Computed values

At the DFT-PBEsol level, a neutral Ti vacancy in tetragonal Ti2FeIr2CuAl2 (P-4m2, tetragonal) (32-atom simulation cell) shows an electronic DOS in a window of about ±0.4 eV centered on the Fermi energy of 0.448 states/eV per atom. According to HSE12s, the (110) surface of SrAu2Ge2 (P4/nmm) (6.7 Å film) has a work function of 3.97 eV. According to v2-sregTM, Sb substituting for Te in HfTiSe3Te (P3m1) (1 in 4) has an electronic DOS in a window of about ±0.4 eV centered on the Fermi energy of 0.400 states/eV per atom. At the PBEsol+DMFT level, rhombohedral Y2Fe17N3 (R-3m, rhombohedral) shows a largest paramagnetic-state d-shell local moment at long times of 2.102 μ_B and a max. instantaneous d moment of 2.553 μ_B. According to DFT-PBEsol, the (100) tetragonal FeNbGe2 surface (P4/nmm, tetragonal) (film 7.2 angstroms in thickness) has a magnetic moment of 0.44 μ_B/atom. According to BEEF-vdW, the (11-20) surface of Ba2AuP (R3m) (4.6 Å film) (remark: doubtful: it includes the strain energy of another functional's geometry) has an E_surf of 0.51 J m-2. At the DFT-r2SCAN level, the (010) surface of LuO2 (C2/m) (3.6 Å film) shows a calculated E_g (direct) of 3.243 eV. At the MACE-MPA-0 (machine-learned potential) level, a P-on-Sb substitution (site 2 of 3) in monoclinic Al6AsSb5 (C2, monoclinic) (on 1 of 20 sublattice sites) shows a substitution energy of -0.61 eV. At the DFT-PBEsol level, the (11-20) surface of La2PdAgGe2 (P-6m2) (11.0 Å film) shows an electronic DOS in a window of about ±0.2 eV centered on the Fermi energy of 0.725 states/eV per atom. According to BEEF-vdW, a Mg-on-In substitution (2-fold site) in monoclinic In2SnBi2 (C2/m, monoclinic) (on 1 of 12 sublattice sites) (remark: doubtful) has an electronic DOS in a window of about ±0.4 eV centered on the Fermi energy of 0.460 states/eV per atom. At the SevenNet-l3i5 (machine-learned potential) level, the (100) surface of Cs2GeF2Cl4 (I4/mmm) (10.5 Å film) shows an E_surf of 0.07 J m-2. At the vdW-DF-cx level, a N-on-O substitution in monoclinic MoOCl3 (C2, monoclinic) (on 1 of 6 sublattice sites) (remark: doubtful: it includes the strain energy of another functional's geometry) shows a substitution energy of 2.39 eV. According to HISS+SOC, the (11-20) trigonal Th2N2S surface (P-3m1, trigonal) (film 12.0 angstroms in thickness) has a calculated band-gap energy of 2.66 eV. At the HSEsol level, a N-on-C substitution in tetragonal Ni6Zn2C (P4/mmm, tetragonal) (on 1 of 4 sublattice sites) shows an electronic DOS in a window of about ±0.4 eV centered on the Fermi energy of 0.271 states/eV per atom. According to r2SCAN+rVV10, the (100) orthorhombic YTaO4 surface (Pmn2_1, orthorhombic) (film 8.9 angstroms in thickness) has an IP of 5.33 eV. At the DFT-HSE06 level, monoclinic Zn8Se3Te5 (Cm, monoclinic) shows a calculated maximum gap around the Fermi energy of 1.718 eV and a calculated energy gap between occupied and unoccupied states of 1.718 eV. At the MACE-MPA-0 (machine-learned potential) level, a P-on-Te substitution (site 2 of 2) in hexagonal RbTe (P-62m, hexagonal) (on 1 of 18 sublattice sites) (remark: doubtful: the cells may differ in a second way, such as a distortion that only some of them made, so their differences needn't come from the stated change) shows a substitution energy of 1.58 eV. At the DFT-r2SCAN level, the (100) surface of Mg2LaPd2 (I4/mmm) (4.1 Å film) shows an average distance from each atom to its closest neighbor of 2.689 Å, a film thickness measured between the outermost atomic centers of 2.281 Å and a shortest interatomic distance of 2.634 Å. At the DFT-HSE06 level, the (11-20) rhombohedral Sc6ReO12 surface (R-3, rhombohedral) (film 9.2 angstroms in thickness) shows a calculated band-gap energy of 1.86 eV. At the DFT-HSE06 level, orthorhombic NaLiTe (Pnma, orthorhombic) shows a calculated E_g (direct) of 3.183 eV. According to DFT (LDA), orthorhombic AgIn5 (Cmmm, orthorhombic) (remark: doubtful: it includes the strain energy of another functional's geometry) has an E_form of 0.05 eV per atom. At the DFT-r2SCAN level, the (10-10) hexagonal Ti6MnP2 surface (P-62m, hexagonal) (film 11.7 angstroms in thickness) (remark: doubtful) shows a magnetic moment of 0.17 μ_B/atom. At the DFT-r2SCAN level, the (001) tetragonal Nb2W surface (I4/mmm, tetragonal) (film 19.4 angstroms in thickness) shows an electronic DOS in a window of about ±0.2 eV centered on the Fermi energy of 0.983 states/eV per atom. At the DFT-r2SCAN level, a Pd-on-Cu substitution in tetragonal NbRh2Cu (P4/mmm, tetragonal) (on 1 of 8 sublattice sites) shows a substitution energy of -0.36 eV.